Simulation summary

rhombohedral V2Te3 (vanadium telluride) [R-3c] / r2SCAN / V 3d orbital occupancy per atom: 3.9 / EF-referenced center of mass of the occupied V 3d partial DOS: -1.58 eV / Te 5s orbital occupancy per atom: 1.8 / EF-referenced center of mass of the occupied Te 5s partial DOS: -11.30 eV / Te 5p orbital occupancy per atom: 4.5 / EF-referenced center of mass of the occupied Te 5p partial DOS: -2.95 eV
triclinic C9H10O4 [P-1] / r²SCAN+rVV10 / average Bader charge of C: 0.40 e / average Bader charge of H: 0.12 e / average Bader charge of O: -1.20 e